DFT results

orthorhombic Ir$_{2}$Sr$_{2}$Ge in #71
functional: r2SCAN, from the Fermi surface
mean plasma frequency: 3.99 eV

rhombohedral ZrScN$_{2}$ in #166
functional: r2SCAN, from the Fermi surface
mean plasma frequency: 6.46 eV

orthorhombic Al$_{2}$Ag$_{5}$Mg in #42
functional: r2SCAN, from the Fermi surface
mean plasma frequency: 7.30 eV

orthorhombic Hf$_{2}$MgN$_{3}$ in #62
functional: r2SCAN, from the Fermi surface
mean plasma frequency: 4.89 eV

Sc2InAl in P4/mmm
functional: r2SCAN, from the Fermi surface
mean plasma frequency: 3.56 eV

orthorhombic In$_{2}$MgLi$_{6}$ in #58
functional: r2SCAN, from the Fermi surface
mean plasma frequency: 4.77 eV

orthorhombic Ga$_{3}$Ba$_{3}$Si in #44
functional: r2SCAN, from the Fermi surface
mean plasma frequency: 1.60 eV

monoclinic Bi$_{4}$Sb$_{3}$Te in #6
functional: r2SCAN+rVV10, from the Fermi surface
mean plasma frequency: 5.08 eV

orthorhombic Bi$_{2}$Au$_{2}$Ca$_{3}$ in #65
functional: r2SCAN+rVV10, from the Fermi surface
mean plasma frequency: 4.82 eV

orthorhombic ReTi$_{3}$ in #71
functional: r2SCAN, from the Fermi surface
mean plasma frequency: 3.87 eV

BiPdSe in P213
functional: r2SCAN+rVV10, from the Fermi surface
mean plasma frequency: 2.90 eV

rhombohedral Hf$_{8}$C$_{5}$ in #166
functional: r2SCAN, from the Fermi surface
mean plasma frequency: 2.34 eV